Computed values

BiPd (P21/c) by revPBE (remark: doubtful: it includes the strain energy of another functional's geometry) → ΔEf -0.3 eV atom⁻¹
GaAlAs2 (P-4m2, No. 115) by DFT-PBE → calculated direct band gap 0.831 eV
HfAl2PbO6 (P4/mmm, No. 123) by DFT-PBE → calculated direct band gap 3.081 eV
Y2InN3 (I4/mmm), on the lattice of Sc2InN3 by DFT-PBE → average distance from each atom to its closest neighbor 2.273 Å, average distance from the Y site to its 6 nearest neighbors 2.288 Å